First-principles data

Formula  Symmetry  Functional  Result
Ag2CdTeI2  Imm2  r2SCAN+rVV10  hole mass in the heaviest direction 2.13 mₑ; holes' distance to the next band at their edge 0.06 eV; electrons' least distance to the next band, among the states near their edge 2.04 eV; holes' least distance to the next band, among the states near their edge 0.00 eV; distance from the electrons' edge to the other spin's 0.00 eV; distance from the holes' edge to the other spin's 0.00 eV
tetragonal Ba2HfO4  I4/mmm  r2SCAN  hole mass in the heaviest direction 3.37 mₑ; holes' distance to the next band at their edge 0.52 eV; electrons' least distance to the next band, among the states near their edge 0.16 eV; holes' least distance to the next band, among the states near their edge 0.23 eV
tetragonal AgNaSe  P4/nmm  r2SCAN+rVV10  hole mass in the heaviest direction 1.52 mₑ; holes' distance to the next band at their edge 0.00 eV; electrons' least distance to the next band, among the states near their edge 3.01 eV; holes' least distance to the next band, among the states near their edge 0.00 eV; mean mass of the heavier carrier 0.64 mₑ; contrast between the electrons' and the holes' directions 1.9
orthorhombic HfI2Se  Pnma  r2SCAN+rVV10  hole mass in the heaviest direction 4.451 mₑ; holes' distance to the next band at their edge 0.15 eV; limited density-of-states mass of the electrons 1.41 mₑ